{"formula": "ZB AsGa", "case": "interstitial titanium atom, charge +1, spin 3/2, about Td symmetry, nucleus: As with 4 Ga at 2.46 to 2.53 Å and 1 Ti at 2.85 Å, 2.85 Å from the atom with the most spin, mean of 6 alike", "xc": "HSE06 hybrid DFT", "⁷⁵As NQCC [MHz]": -11.8, "electric field gradient asymmetry parameter": 0.83, "net spin within the atom's Voronoi cell [electrons]": 0.082, "p contribution to the site's PAW-sphere spin magnetisation [electrons]": 0.024, "d contribution to the site's PAW-sphere spin magnetisation [electrons]": 0.003}
{"formula": "C", "sg": "Fd-3m", "case": "As on C's site next to Be on C's site, charge 0, spin 1/2, about C3v symmetry, nucleus: As with 3 C at 1.80 Å and 1 Be at 1.89 Å, part of the defect and with the most spin", "xc": "HSE06 hybrid DFT", "⁷⁵As NQCC [MHz]": -73.4, "electric field gradient asymmetry parameter": 0.00, "net spin within the atom's Voronoi cell [electrons]": 0.230, "atomic s spin population ρ_s (PAW sphere) [electrons]": 0.067, "p contribution to the site's PAW-sphere spin magnetisation [electrons]": 0.173, "d contribution to the site's PAW-sphere spin magnetisation [electrons]": -0.003}
{"formula": "beta-Ga2O3", "sg": "C2/m, monoclinic", "case": "arsenic at the gallium position, charge +1, spin 1/2, on the Ga site with 4 O at a mean 1.84 Å, about Cs symmetry, nucleus: As with 4 O at 1.77 to 1.92 Å, part of the defect and with the most spin", "xc": "PBEsol on HSE06 geometries", "remark": "this charge is never the stable one", "⁷⁵As NQCC [MHz]": -27.5, "net spin within the atom's Voronoi cell [electrons]": 0.286}